cubic Pd3Zn [Pm-3m, #221]
functional: hybrid DFT (HSE06)
volume per atom: 15 Å^3/atom

tetragonal Sr8BaLaZn2 [I4/mmm, #139]
functional: DFT-PBEsol
polycrystalline P-wave velocity: 2.763 km s⁻¹
vt (polycrystal): 1.589 km s⁻¹
Debye characteristic temperature from elastic data: 151.4 K